Formula & Space group & System & Functional & Calculated band gap [eV] \\
\hline
TlPbGeO3F & P-6m2 & - & r2SCAN0 & 4.2 \\
In2GaAl5N8 & Cm & - & DD-r2SCANH & 3.8 \\
Mg2ZnHg9S6Te6 & Cm & - & DFT-LDA & 0.0 \\
Ba2SrSn2O7 & I4/mmm & - & HSE06 hybrid DFT & 3.8 \\
Lu2SSe2 & Immm & +2% strain along [001], no Poisson relaxation & HSE06 hybrid DFT & 1.8 \\
Cd2HfZrN4 & P2/m & on the lattice of Mg2HfZrN4 & TASK & 2.5 \\
V7Pd9 & I4/mmm & - & HSE06 hybrid DFT & 0.0 \\
Nb4GaC2 & R-3m & -1% [11-20] uniaxial strain & DFT (PBEsol) & 0.0 \\
Cd6S2SeTe3 & Cm & -2% equibiaxial strain in (001) & evGW0@r2SCAN & 1.2 \\
Nb2NiBi & P21/m & -0.5% equibiaxial strain in (010) & v2-sregTM & 0.0 \\
BaCaAl4O8 & Pm & -1.5% equibiaxial strain in (100) & HSE06 hybrid DFT & 6.1 \\
ScSbSe3 & - & 2D form, isotropic in-plane strain of -0.8% & DFT-LDA & 1.1 \\